crystal, space group, method, calculated energy band gap [eV]
NaMnSe2, P3m1, r2SCAN+rVV10, 0.00
Li2CaSiSe4, I-4, HSE06 hybrid DFT, 3.63